Simulation summary

WO3 (Pm-3m), Re substituting for W, 11.1% Re by DFT-r2SCAN -> lattice parameter a 3.795 Å, ⟨d⟩ from the doped site to its 6 NNs 1.871 Å, atomic volume change ΔΩ/Ω0 -0.135 %
ordered In0.25Ga0.25Al0.5P (R3m, No. 160), Si substituting for P (Si_P) (next to 3 Al and 1 Ga), substituted fraction x = 1/16 by DFT-r2SCAN (remark: doubtful: the moment doesn't fit the electron count, so bands are partly filled on this k-mesh) -> net μ_spin per cell 0.567 Bohr magnetons, highest spin magnetic moment among all atomic sites 0.109 Bohr magnetons